DFT results

crystal & method & 200 °C forward rate constant, log10(k/s⁻¹) & 300 °C forward rate constant, log10(k/s⁻¹) & 400 °C forward rate constant, log10(k/s⁻¹) & log₁₀ of the backward rate constant k$_{b}$ (s⁻¹) at 300 °C \\
\hline
the reaction cyclo[C(O)CCHCHCCCH2CH2]* → CHCHCC(O)CH2CH2CC* on Ir(100) & harmonic transition-state theory on RPBE//rev-vdW-DF2 & 4.4 & 6.0 & 7.1 & -0.6 \\